crystal  space group  case  theory  remark  WF [eV]
hexagonal intermetallic CoIn8  P-62m  (10-10) surface plane, 20.2 Å thin film  HISS  -  4.26
TaW4Ir5  P4/mmm  (110) surface, 5.9 Å film  DFT (r2SCAN)  -  4.83
rhombohedral niobium vanadium carbide NbV2C2  R-3m  (11-20) surface plane, 6.0 Å thin film  HSE03  -  3.56
tetragonal intermetallic LaTi2Rh2  I4/mmm  (100) surface plane, 8.5 Å thin film  DFT (r2SCAN)  -  3.57
cubic tantalum germanide TaGe  P2_13  (001) surface plane, 12.7 Å thin film  DFT (PBEsol)  -  4.23
orthorhombic tungsten platinum germanide WPt2Ge3  Pmc2_1  (010) surface plane, 9.3 Å thin film  r2SCAN+SOC  -  4.72
inverse Heusler Fe2CoAl  -  (110) surface plane, 6.0 Å thin film  HISS  doubtful: the cells may be in different spin or electronic states, so their differences needn't come from the stated change  4.74
Hf2IrCo2  P4/mbm  (100) surface, 9.9 Å film  DFT (PBEsol)  -  3.67
tetragonal titanium cobalt germanide Ti4CoGe3  I4/mcm  (101) surface plane, 8.8 Å thin film  HISS  -  4.03
hexagonal intermetallic Ca3Mg4  P6_3/m  (10-10) surface plane, 8.1 Å thin film  hybrid DFT (HSE06)  -  2.84
orthorhombic intermetallic Sr2CaAu  Pnma  (001) surface plane, 10.7 Å thin film  DFT (PBEsol)  -  2.56
intermetallic NiAl5  -  (110) film, thickness t ≈ 8 Å  hybrid DFT (HSE06)  -  4.51
orthorhombic intermetallic HfTi5In6  Immm  (001) surface plane, 6.3 Å thin film  optB88-vdW  -  4.20
tetragonal titanium nickel phosphide TiNi4P2  P4_2/mnm  (001) surface plane, 8.8 Å thin film  HISS  -  4.85
hexagonal intermetallic Ti3In3Al2  P-62m  (10-10) surface plane, 12.8 Å thin film  MS0  -  3.90
tetragonal intermetallic FeRhNi2  I4/mmm  (100) surface plane, 8.9 Å thin film  hybrid DFT (HSE06)  -  4.37